Si(100)-(2×1), with one F on each dimer atom, etch step (*Si)SnF3 → *SiF + SnF2(g) (SnF2 leaving; once the site has reacted with 2 F2; Sn in place of the reacting Si atom), 1.18 nm² cell / HSE06-D3(BJ)//r2SCAN+rVV10 (remark: its k-points omit Γ, so the gap may be too wide) / calculated band gap of the thin slab before the reaction step, including surface states: 2.09 eV / vacuum-aligned HOMO level of the starting slab: -7.54 eV / position of the slab's lowest empty level prior to reaction, with the vacuum level set to zero: -5.46 eV
reaction Hf(CH3)2Cp2* → Hf(CH2)(CH3)Cp2* + H* on Hf/N-terminated HfN(100) / harmonic transition-state theory on RPBE//rev-vdW-DF2 (remark: the barrier may be too low, as DFT didn't follow the whole path) / log10(k_rev/s⁻¹) at 300 °C, per site at unit coverages: -3.0 / log10 of the reactive sticking coefficient at 300 °C: -18.7
Q³ α-cristobalite SiO₂(101) surface (4.9 SiOH nm⁻²), band of the Al-O stretch of OH bonded to Al and Hf (mixed with the Hf-O stretch of OH bonded to Al and Hf; Hf-O stretch of OH bonded to Hf and Si; one mode per cell) at the reacting site after the step Hf-O-H* + AlMe3 → Hf-O-AlMe2* + CH4 (earlier: HfCl4 binds at O-H and loses Cl as HCl, then H2O replaces the grafted group's Cl with OH, releasing HCl (three times)), 1.6 nm² cell / DFT (PBEsol) (remark: such values missed their lab check in r2SCAN+rVV10; the product may have lower forms; less sure, as it couples to atoms that were held) / band position (harmonic approximation): 446 cm^-1
amorphous InGaZnO₄ slab bearing 6.9 OH per square nanometer of surface, band of the C-C stretch of CH3 bonded to C (mixed with the O-C stretch of CH2 bonded to C and O; the higher in wavenumber of 2 such; one mode per cell) at the reacting site after the step O-H* + Si(OEt)4 → O-Si(OEt)3* + EtOH, 1.2 nm² cell / rev-vdW-DF2 (remark: one small patch, and a learned potential made the glass; the product may have lower forms) / d_avg of the bonds involved in the stretching mode: 1.520 angstrom
a shorted capacitor of monoclinic (P21/c) Hf0.5Zr0.5O2 (001) between Ni(001) electrodes, 8 cation planes thick, ordered alloy, clamped to the polar phase's lattice, twofold axis a along the polar phase's long axis, fcc Ni strained to fit the film, abrupt single-domain model / PBEsol on r2SCAN+rVV10 geometries (remark: the same calculation in HSE06 missed its lab check) / conduction band offset from the electrode Fermi level, mean of both interfaces: 1.06 eV / ΦBp (mean of top and bottom interfaces): 2.74 eV
HfSiO4 (I41/amd), Ti on Hf's site next to a vacancy of Si, charge -1, spin 1/2, about C2v symmetry, nucleus: Si with 4 O at 1.62 to 1.64 Å, 4.28 Å from the atom with the most spin, mean of 2 alike / DD-PBE0 on HSE06 geometries (remark: the isotropic part lacks core polarization) / ²⁹Si isotropic hf coupling (Axx + Ayy + Azz)/3: 0.63 MHz / anisotropic part b of the silicon-29 hyperfine interaction (where A∥ = a + 2b): -0.13 MHz
bare Re(0001) substrate, ordered monolayer of the thiol C18H38S (R-SH → RS* + ½ H2, R = octadecyl), 4.36 molecules per nm², 2 per cell / rev-vdW-DF2 (remark: this kind of calculation missed its lab check) / ML thickness (top atom of uncoated substrate to top atom of film, leaving out H): 19.4 angstrom
titanium silicide (TiSi₂) (Cmcm, #63), bound He–vacancy pair, with the vacancy on the Ti site,, He next to 10 Si / r2SCAN meta-GGA / lowest of the three local vibrational mode energies of He (host atoms fixed): 64 meV / energy quantum of the second-highest of the three localised helium vibrations with the host held fixed: 65 meV / vibrational quantum hν of He in a rigid host (stiffest of three modes): 67 meV
t-phase HfO₂ (space group P42/nmc) with 12.5 cation% Al and 6.25 cation% Mo, stress-free, one quasi-random Hf26Al4Mo2O64 cell / r2SCAN+rVV10 (remark: not checked against measurements; the tetragonal cell is distorted, and is tetragonal only on average) / pseudocubic lattice parameter, shortest axis: 5.002 angstrom / intermediate axis length of the pseudocubic unit cell: 5.026 angstrom / pseudocubic long-axis length: 5.196 angstrom
(V_O + 2H) defect near the interface of orthorhombic Hf₀.₅Zr₀.₅O₂(100) on an amorphous Al₂O₃ layer, 0.7 Å into the amorphous Al2O3 from interface 1 / HSE06 hybrid DFT (remark: one site in one model; the passivant doesn't stay bonded at the defect; this method missed its lab check) / CTL (+4/+2) relative to the o-Hf₀.₅Zr₀.₅O₂ VBM: 2.65 eV
gas-phase reaction AlMeCl2(PMe3) → AlMeCl2 + PMe3 / a collision-limit estimate on CCSD(T)//PBE0-D3(BJ) (remark: not checked against measurements) / log10 of the upper-bound first-order rate constant (s⁻¹) in the high-pressure limit at 200 °C: 5.3 / log10 of the upper-bound first-order rate constant (s⁻¹) in the high-pressure limit at 300 °C: 7.6 / log10 of the upper-bound first-order rate constant (s⁻¹) in the high-pressure limit at 400 °C: 9.3
gallium nitride (GaN), Be at the Ga position neighboring Fe at the Ga position, charge -1, spin 5/2, about C1 symmetry, nucleus: Ga with 4 N at 1.94 to 1.96 Å, 3.21 Å from the atom with the most spin, mean of 2 alike / PBEsol on HSE06 geometries / CQ(⁶⁹Ga): 2.49 MHz / site spin magnetisation (Voronoi-cell integration): 0.013 electrons
bare (1̄11) surface of monoclinic HfO₂, Hf atom (in C4H12HfN2; bonded to 2 N, and to 3 O of the surface) of the adsorbed product of the step Hf(NMe2)3* → Hf(NMe2)2* + NMe2* (earlier: Hf(NMe2)4 dissociates at its bond to NMe2), coverage 0.76 per nm² / r2SCAN ΔSCF on r2SCAN+rVV10 geometries (remark: its lab check passed, but had no case like this; the product may have lower forms; less sure for a transition metal in a compound) / XPS chemical shift of Hf 4f7/2 from the substrate component: -0.76 eV / initial-state contribution to the Hf 4f7/2 core-level shift relative to the substrate peak: -0.79 eV / Hf 4f7/2 XPS shift due to final-state effects, measured from the substrate's own peak: 0.03 eV
a-In–Ga–Zn–O with cation ratio In:Ga:Zn = 1:3:2, O atom (neighbours Ga at 1.93 Å (which has 5 O), Ga at 1.94 Å (5 O), Zn at 2.04 Å (5 O), In at 2.16 Å (5 O)), defect-free, quenched sample 7, 1 eV broadening, energy scale calibrated to ZnO's measured peak / LAK with a full core hole on r2SCAN geometries (remark: not checked against measurements; a learned potential made the glass) / O K-edge absorption cross section at the 1st of 3 peaks: 1.28 Mb / O K-edge absorption cross section at the 2nd of 3 peaks: 0.64 Mb / oxygen K-edge X-ray absorption cross section at peak 3 of 3: 0.67 Mb
C (Fd3̄m, #227), N substitutional neighboring a S substitutional, charge +1, atom: N with 3 C at 1.45 Å, part of the defect / HSE06 ΔSCF on r2SCAN geometries (remark: such values missed their lab check; one k-point can split like atoms by about 0.3 eV) / N 1s binding energy minus that of nitrogen substituting for carbon in charge state +1: -3.68 eV
a-In–Ga–Zn–O with cation ratio In:Ga:Zn = 2:1:1, O atom (bonded to 2 In, 1 Ga and 1 Zn; 3.03 Å from the defect) at an O vacancy holding one H (charge -1; as H on metal; the missing O was bonded to 1 In, 1 Ga and 1 Zn; nearest metals Ga at 1.5 Å, In at 1.8 Å, Zn at 2.1 Å, In at 3.6 Å and In at 3.6 Å) / HSE06 on r2SCAN geometries (remark: such values missed their lab check; a learned potential made the glass; it may ionize in a larger cell; metals trap two of the electrons, and in HSE06 such forms are almost never as stable as charge +1) / ¹⁷O NMR quadrupolar coupling parameter C_Q: -0.68 MHz
adsorbate-free rutile-type TiO₂(110), ligand transfer O* + PCl3 → O-PCl2* + Cl*, which hands Cl to a top Ti atom (originally bonded to 5 O), 1.15 nm² cell / transition-state theory on RPBE//r2SCAN+rVV10 (remark: not checked against measurements; a higher saddle may lie on the way; a lower path may exist; a spin crossing wasn't calculated; its electronic state is in doubt; other bonds change too; sensitive to the slab's thickness; the saddle covers only a later part of the step) / log10 of the reaction rate per free site (s⁻¹) from the gas at 1 Torr and 150 °C: -18.2 / log10 of the reaction rate per free site (s⁻¹) from the gas at 1 Torr and 250 °C: -15.0 / log10 of the reaction rate per free site (s⁻¹) from the gas at 1 Torr and 350 °C: -12.8
aluminum nitride (AlN), Zr at the Al position, charge -1, spin 1, about C3v symmetry, nucleus: Zr with 5 N at 2.14 to 2.66 Å, part of the defect and with the most spin / r2SCAN on HSE06 geometries (remark: not checked against measurements) / ⁹¹Zr quadrupole coupling constant CQ: -17.4 MHz
amorphous indium zinc oxide with an atomic In:Zn ratio of 5:1, O atom (bonded to 2 In and 1 Zn at 1.92 to 2.07 Å), defect-free, quenched sample 4 / LAK on r2SCAN geometries (remark: such values missed their lab check; a learned potential made the glass) / ¹⁷O NMR quadrupolar coupling parameter C_Q: 4.56 MHz
wurtzite AlN alloyed with In and La at 8.33% and 8.33% of the cation sites, respectively, stress-free, one quasi-random Al40In4La4N48 cell, lowest unconstrained path found for polarization reversal in 48 formula units / r2SCAN meta-GGA (remark: not checked against measurements) / polarization reversal barrier: 63.1 meV per formula unit
monoclinic ZrO2 (P21/c), C on O's site next to Ga on Zr's site, charge +1, at a 3-fold site of O, C1 symmetry, local vibrational mode: the 2nd highest of 2, an asymmetric O-C-O stretch / RPBE at r2SCAN's lattice (remark: its lab check passed, but had no case like this; the structure may be metastable in r2SCAN) / harmonic wavenumber ν̃: 875 cm^-1
bare Cu(100), ordered monolayer of the alcohol C10H5F17O (R-OH → RO* + ½ H2, R = 1H,1H,2H,2H-perfluorodecyl) / rev-vdW-DF2 (remark: not checked against measurements; a small difference, which magnifies errors) / differential reaction energy per molecule from 2.25 to 2.63 molecules/nm² (negative = favorable): -1.1 eV / differential reaction energy per molecule from 2.63 to 3.16 molecules/nm² (negative = favorable): -0.9 eV
the aqueous oxidation of the Ge-Si bond of GeH2F-SiH3 (a cluster model of SiGe) by peracetic acid, 3 further explicit waters, etchant at 1 mol/L, multistep oxidation / LC-ωPBE-D3(BJ)/SMD//B3LYP-D4 (remark: this method missed its lab check) / ΔG of the reactant complex vs. separated reactants (25 °C): 22.0 kJ mol⁻¹ / ΔG_TS1 relative to the sum of the isolated reactants (Si–O bond making, T = 25 °C): 91.6 kJ mol⁻¹ / Gibbs energy of the uncleaved intermediate referenced to infinitely separated reactants at 25 °C: 82.8 kJ mol⁻¹ / Gibbs energy of the second transition state relative to the separated reactants (Ge-O forms, Ge-Si breaks, O-O breaks and H transfer, 25 °C): 112.2 kJ/mol / Gibbs free energy change from the separated reactants to the product complex at 25 °C: -423.1 kJ mol⁻¹
C₂H₅(a) → C₂H₄(a) + H(a) on RuAl(110)-Al/Ru / optB88-vdW//rev-vdW-DF2 (remark: the same calculation in rev-vdW-DF2 missed its lab check) / activation energy (Ea) relative to the adsorbed reactant state: 0.13 eV